Calculated properties

We ran LAK on r2SCAN geometries on an O atom (bonded to 1 In and 2 Ga; 3.40 Å from the defect) at interstitial H (charge +1; as a hydroxyl; nearest metals In at 2.3 Å, Ga at 2.4 Å, In at 2.5 Å, Ga at 2.6 Å and Ga at 2.9 Å) in amorphous InGaZnO4 (remark: such values missed their lab check; a learned potential made the glass) and found that its ¹⁷O quadrupolar coupling constant C_Q is 4.62 MHz.
When an O atom (bonded to 3 In and 1 Ga at 1.88 to 2.56 Å) in amorphous In-Ga oxide (In:Ga = 1:1) (defect-free, quenched sample 1) is calculated with LAK on r2SCAN geometries (remark: such values missed their lab check; a learned potential made the glass), the ¹⁷O quadrupolar coupling constant C_Q is 3.76 MHz.
When an O atom (bonded to 3 Zn; 2.20 Å from the defect) at an O vacancy holding two H (charge +2; as one H on metal and a hydroxyl; the missing O was bonded to 4 Zn; nearest metals Zn at 2.0 Å, Zn at 2.3 Å, Zn at 2.3 Å, Zn at 2.3 Å and Zn at 3.5 Å) in a-In–Ga–Zn–O with cation ratio In:Ga:Zn = 1:1:4 is calculated with HSE06 on r2SCAN geometries (remark: such values missed their lab check; a learned potential made the glass), the ¹⁷O quadrupolar coupling constant C_Q is 4.07 MHz.
When an O atom (of a hydroxyl; neighbours Ga at 1.94 Å (which has 5 O), Ga at 2.01 Å (5 O); H at 0.983 Å; 0.98 Å from the defect) at interstitial H (charge +1; as a hydroxyl; nearest metals Ga at 2.4 Å, Ga at 2.5 Å, Zn at 2.8 Å, Zn at 2.9 Å and Zn at 3.3 Å) in amorphous Ga-Zn-O with Ga:Zn = 2:1 is calculated with DFT (r2SCAN) (remark: such values missed their lab check; a learned potential made the glass; includes a lasting rearrangement of the glass; the sign means little, as η is near 1), the ¹⁷O quadrupolar coupling constant C_Q is 5.88 MHz and the quadrupolar asymmetry parameter ηQ is 0.88.
When an O atom (bonded to 4 Ga; to 3 Ga without the defect; 3.77 Å from the defect) at an O vacancy holding one H (charge -1; as H on metal; the missing O was bonded to 3 Ga; nearest metals Ga at 1.7 Å, Ga at 1.9 Å, Ga at 2.2 Å, Ga at 2.7 Å and Ga at 3.2 Å) in am-Ga₂O₃ is calculated with LAK on r2SCAN geometries (remark: such values missed their lab check; a learned potential made the glass; metals trap two of the electrons, and in HSE06 such forms are almost never as stable as charge +1), the ¹⁷O quadrupolar coupling constant C_Q is -3.08 MHz.
When an O atom (bonded to 2 In and 1 Ga; 3.85 Å from the defect) at interstitial H (charge -1; as a hydroxyl; nearest metals In at 2.4 Å, In at 2.5 Å, In at 2.6 Å, In at 2.9 Å and In at 3.1 Å) in a-In–Ga–Zn–O with cation ratio In:Ga:Zn = 10:1:1 is calculated with DFT (r2SCAN) (remark: such values missed their lab check; a learned potential made the glass; it may ionize in a larger cell; metals trap two of the electrons, and in HSE06 such forms are almost never as stable as charge +1), the ¹⁷O quadrupolar coupling constant C_Q is 5.58 MHz and the quadrupolar asymmetry parameter ηQ is 0.49.
We ran LAK on r2SCAN geometries on an O atom (bonded to 1 Ga and 2 Zn at 1.75 to 1.94 Å) in a-In–Ga–Zn–O with cation ratio In:Ga:Zn = 1:1:2 (defect-free, quenched sample 6) (remark: such values missed their lab check; a learned potential made the glass) and found that its ¹⁷O quadrupolar coupling constant C_Q is 5.74 MHz.
When an O atom (bonded to 3 In; to 4 In without the defect; 2.76 Å from the defect) at an O vacancy holding two H (charge +2; as one H on metal and a hydroxyl; the missing O was bonded to 2 In and 2 Zn; nearest metals Zn at 1.8 Å, Zn at 2.3 Å, In at 2.5 Å, In at 2.6 Å and Zn at 2.8 Å) in amorphous In-Zn-O with In:Zn = 1:3 is calculated with HSE06 on r2SCAN geometries (remark: such values missed their lab check; a learned potential made the glass), the ¹⁷O quadrupolar coupling constant C_Q is 4.52 MHz.